orthorhombic CsSeCN (Pnma) by HSE06 hybrid DFT -> calculated E_gap 4.93 eV
monoclinic C₁₂H₈MnN₈ (P2₁) by r2SCAN+rVV10 -> calculated E_gap 1.84 eV
tetragonal CaNiSiN (P4/nmm) by r2SCAN meta-GGA -> calculated E_gap 0.00 eV
Li2SrAg2Sb2 (R-3m) by HSE06 hybrid DFT -> calculated E_gap 0.00 eV
orthorhombic KNaAl₂O(AsO₄)₂ (Pnma) by HSE06 hybrid DFT -> calculated E_gap 5.77 eV
hexagonal Zr₃Cu₄Sn₂ (P-62m) by r2SCAN meta-GGA -> calculated E_gap 0.00 eV
monoclinic CeAg₂HgCl₈ (P2/m) by HSE06 hybrid DFT -> calculated E_gap 1.95 eV
rhombohedral KGa(CO₃)₂ (R-3) by HSE06 hybrid DFT -> calculated E_gap 5.91 eV
monoclinic Gd₂Ti₄O₁₁ (C2/c) by HSE06 hybrid DFT -> calculated E_gap 4.88 eV
triclinic Fe₂P₂O₇ (P-1) by HSE06 hybrid DFT -> calculated E_gap 4.20 eV
K2SrI2Br2 (C2/m) by HSE06 hybrid DFT -> calculated E_gap 4.66 eV
orthorhombic La₂AuN (Cmcm) by r2SCAN meta-GGA -> calculated E_gap 0.00 eV
monoclinic Ag₄HgGe₂S₇ (Cc) by HSE06 hybrid DFT -> calculated E_gap 1.63 eV
triclinic C₁₆H₁₂N₂S₄ (P-1) by HSE06 hybrid DFT -> calculated E_gap 3.50 eV
layered perovskite Na₂La₂Ti₃O₁₀ by GW (G0W0 from r2SCAN) -> calculated E_gap 4.12 eV; vs observed: band gap = 3.5 eV (powder)
monoclinic SrGd₂F₈ (C2/m) by HSE06 hybrid DFT -> calculated E_gap 9.20 eV
Ca2InBiAs (P21/m) by HSE06 hybrid DFT -> calculated E_gap 0.00 eV
triclinic C₁₂H₁₈Br₆ (P-1) by r2SCAN+rVV10 -> calculated E_gap 4.56 eV
tetragonal ordered Cs₂Te₀.₈S₀.₂ (I4/m) by r2SCAN+rVV10 -> calculated E_gap 2.11 eV
Na2CaLuF8 (I-4m2) by HSE06 hybrid DFT -> calculated E_gap 0.00 eV
Zn2PaBr8 (C2/m) by r2SCAN+rVV10 -> calculated E_gap 1.15 eV
monoclinic CH₉Cl₂N₅ (P2₁/c) by HSE06 hybrid DFT -> calculated E_gap 6.28 eV
monoclinic CsZrSe₂F (P2₁/m) by HSE06 hybrid DFT -> calculated E_gap 2.05 eV
monoclinic HoYNBr₃ (C2/m) by HSE06 hybrid DFT (remark: 4f levels left out) -> calculated E_gap 2.84 eV
Sr2La3NpN6 (C2/m) by HSE06 hybrid DFT -> calculated E_gap 1.39 eV
hexagonal Ba₃Mn₂ScO₉ (P6₃/mmc) by HSE06 hybrid DFT -> calculated E_gap 0.21 eV
Rb2Ag(SCN)3 (P21/c) by HSE06 hybrid DFT -> calculated E_gap 4.28 eV
orthorhombic Y₃PtSn₂ (Pnma) by r2SCAN meta-GGA -> calculated E_gap 0.00 eV
tetragonal Ag₂HgGeSe₄ (I-42m) by HSE06 hybrid DFT -> calculated E_gap 0.51 eV
NaSrAlF6 (Pna21) by HSE06 hybrid DFT -> calculated E_gap 9.56 eV
tetragonal Cs₂RbMg₂Br₇ (I4/mmm) by HSE06 hybrid DFT -> calculated E_gap 4.50 eV
triclinic C₁₁H₁₁N₃O₄ (P-1) by r2SCAN+rVV10 -> calculated E_gap 2.02 eV